## Ti₂Mo₅ intermetallic (space group No. 166), (0001) facet, 19.1 Å thick film
DFT (r2SCAN) results
E_surf: 3.37 J/m2

## InSn₂SbSe₅ (space group No. 36), 2D sheet, 2-layer stack
rVV10 results
VBM depth below vacuum: 4.72 eV

## Au₃AgCa₂Si₂S₈ (space group No. 3)
DFT-PBEsol results
hole conductivity effective mass (directional harmonic mean): 0.454 m₀
median energy of optical transitions: 5.129 eV

## ScAlGe (scandium aluminum germanide) (space group No. 12), (100) facet, 8.2 Å thick film
hybrid DFT (HSE06) results
electron work function: 3.19 eV

## PtAgCu₂ intermetallic (space group No. 166), (112̄0) facet, 5.4 Å thick film
DFT (r2SCAN) results
E_surf: 1.62 J/m2

## HfCu₂ intermetallic (space group No. 191), Au substitutional on Cu, 1/24 substitution
PET-OMAD-S (machine-learned potential) results
energy of substitution: -0.61 eV

## Zr₂CoNiSb₂ (zirconium cobalt nickel antimonide) (space group No. 43), Fe substitutional on Co, 1/4 substitution
DFT (r2SCAN) results
cell length a: 8.614 Å
unit cell dimension b: 8.616 Å
c: 12.17 Å
average nearest-neighbor distance at the 8-coordinate dopant site: 2.619 Å
ΔV/V (per-atom volumes): -0.007 %

## BaCaZn intermetallic (space group No. 123)
WC results
remark: doubtful: it includes the strain energy of another functional's geometry
heat of formation: -0.11 eV/atom